DFT results

r2SCAN meta-GGA run on O₆PbSb₂Sn (space group R3, No. 146) finished: static dielectric constant = 8.4
r2SCAN meta-GGA run on K2CaCl4 (space group C2/m) finished: static dielectric constant = 6.2
r²SCAN+D3(BJ) run on ordered Cs₁.₅Rb₀.₅Se (space group P-4m2, No. 115) finished: static dielectric constant = 6.1
r²SCAN+D3(BJ)-ATM run on KScO2 (space group P63/mmc) finished: static dielectric constant = 14.7
r2SCAN meta-GGA run on AlF₆Sc (space group Fm-3m, No. 225), lattice fixed to that of YAlF₆ finished: static dielectric constant = 8.0
DFT (PBEsol) run on ZnHgWO4 (space group Cc) finished: static dielectric constant = 16.9
r2SCAN meta-GGA run on Ag2VPO6 (space group C2/m), at 2 GPa finished: static dielectric constant = 15.6
r2SCAN meta-GGA run on wurtzite-derived N₃PZn₂, uniaxially strained by +2% along [100] finished: static dielectric constant = 10.7
r2SCAN meta-GGA run on YLuO3 (space group Pnma), +4.5% biaxial strain in the (001) plane finished: static dielectric constant = 34.0
DFT (PBEsol) run on Br₂Cl₄Cs₂Zr (space group C2/m, No. 12) finished: static dielectric constant = 8.5
DFT (PBEsol) run on BeCl₆GeK₂ (space group R3, No. 146) finished: static dielectric constant = 5.9
DFT (PBEsol) run on LuInB2O6 (space group R-3) finished: static dielectric constant = 11.3
DFT (PBEsol) run on AlCdNO (space group Pmc2₁, No. 26) finished: static dielectric constant = 10.4
r2SCAN meta-GGA run on AgCuGe₂N₂O₂ (space group Pm, No. 6) finished: static dielectric constant = 8.3
r2SCAN meta-GGA run on ordered Ga₀.₈Al₀.₂P₀.₆As₀.₄ (space group R3m, No. 160) finished: static dielectric constant = 11.6
DFT (PBEsol) run on AsBiOSr₄ (space group I4mm, No. 107) (remark: doubtful) finished: static dielectric constant = 22.2